When ScNb3In2C2 (space group P3m1) is calculated with r²SCAN, the imaginary part of the interband dielectric function at 3 eV is 19 and the imaginary part of the interband dielectric function at 5 eV is 11. When CuAu3ZnGa (space group P21/m) is calculated with r²SCAN, the imaginary part of the interband dielectric function at 3 eV is 8.9 and the imaginary part of the interband dielectric function at 5 eV is 5.0.